Task: estimate the rev-vdW-DF2//r2SCAN+rVV10 result for the etch reaction MnCl2(s) + CF3COOH(g) → MnCl(CF3COO)(g) + HCl(g) of MnCl<sub>2</sub>(s) (R-3m) (remark: only r2SCAN+rVV10 has a lab check's verdict).
Answer: overall ΔE per removed atom 2.14 eV

Task: estimate the RPBE//r2SCAN+rVV10 result for the etch reaction LaCl3(s) + en(g) → LaCl3(en)(g) (en = ethylenediamine) of LaCl<sub>3</sub>(s) (P63/m) (remark: only r2SCAN+rVV10 has a lab check's verdict).
Answer: overall ΔE per removed atom -0.01 eV

Q: What does rev-vdW-DF2//r2SCAN+rVV10 give for the etch reaction CaO(s) + 2 HCl(g) + CO(g) → CaCl2(CO)(g) + H2O(g) of bulk CaO (Fm-3m) (remark: only r2SCAN+rVV10 has a lab check's verdict)?
A: The overall ΔE per removed atom is 0.54 eV.

Q: What does rev-vdW-DF2//r2SCAN+rVV10 give for the reaction Zr* + 4 CH3SH(g) → Zr vacancy holding 4 H + Zr(SCH3)4(g) at a top Zr atom (originally bonded to 6 O) on clean (-111)-oriented slab of monoclinic ZrO<sub>2</sub> (1.33 nm² cell) (remark: r2SCAN+rVV10 missed its lab check on which materials etch)?
A: The overall ΔE per removed atom is 1.14 eV.

Task: estimate the r2SCAN+rVV10 result for the reaction Zn* + 2 F* + 2 HBr(g) → ZnBr2(g) + 2 HF(g) at the added Zn atom (originally bonded to 5 F) on ZnF<sub>2</sub>(110) with a single extra ZnF<sub>2</sub> formula unit (1.65 nm² cell) (remark: this method missed its lab check on which materials etch).
Answer: overall ΔE per removed atom 0.91 eV

Task: estimate the RPBE//r2SCAN+rVV10 result for the reaction Sc* + 3 F* + CH3OH(g) → Sc vacancy + ScF2(OCH3)(g) + HF(g) at a top Sc atom (originally bonded to 6 F) on sixfold-coordinated site on ScF<sub>3</sub>(100) (1.62 nm² cell) (remark: r2SCAN+rVV10 missed its lab check on which materials etch; includes a rearrangement of the surface; the vacancy's form may be peculiar to r2SCAN+rVV10).
Answer: overall ΔE per removed atom 4.72 eV

Q: What does ωB97M-V//r2SCAN+rVV10 give for the reaction Cu* + Cl* + pyridine(g) → Cu vacancy + CuCl(py)(g) (py = pyridine) at a top Cu atom (originally bonded to 3 Cl) on CuCl(110) (1.60 nm² cell) (remark: not checked against measurements; the whole slab distorted, so it may not be the real surface)?
A: The overall ΔE per removed atom is 0.86 eV.

Task: estimate the HSE06-D3(BJ)//r2SCAN+rVV10 result for the reaction Y* + 3 F* + CO(g) → Y vacancy + YF3(CO)(g) at a top Y atom (originally bonded to 3 O and 3 F) on Y<sub>2</sub>O<sub>3</sub>(111) (bixbyite, Ia-3, fluorinated surface, 3.1 F/nm²) (1.94 nm² cell) (remark: not checked against measurements).
Answer: overall ΔE per removed atom 8.03 eV